Calculated properties

| Formula | Symmetry | Functional | ρ [g/cc] | Average nearest-neighbor distance ⟨dNN⟩ [angstrom] | Cell parameter a [angstrom] | Unit-cell edge length c [angstrom] | Average of the 4 shortest interatomic distances from the In site [angstrom] |
|---|---|---|---|---|---|---|---|
| hexagonal ordered InSe₀.₅S₀.₅ | #187 | PBE+D3(BJ) | 5.067 | 2.598 | 3.956 | 16.48 | 2.647 |